First-principles data

HSE06 on r2SCAN geometries gives an O atom (bonded to 1 Ga and 3 Zn; 3.02 Å from the defect) at an O vacancy holding one H (charge +1; as H on metal; the missing O was bonded to 1 Ga and 2 Zn; nearest metals Ga at 1.7 Å, Zn at 1.9 Å, Zn at 2.1 Å, Ga at 3.2 Å and Zn at 3.2 Å) in amorphous Ga-Zn oxide (Ga:Zn = 1:5) (remark: such values missed their lab check; a learned potential made the glass) a quadrupole coupling C_Q of ¹⁷O of 3.31 MHz.
r²SCAN predicts that a N atom occupying an O lattice site neighboring a vacant O site in monoclinic gallium sesquioxide (on the O site with 4 Ga neighbours at a mean 2.01 Å and the O site with 4 Ga neighbours at a mean 2.01 Å, net spin 1 μB at charge +2 and 0 μB at charge +1, in a metastable form at charge +2) (remark: such barriers missed their lab check, and real ones can be far lower) has a classical capture barrier from the configuration-coordinate curves (electron capture at charge +2) of 0.35 eV.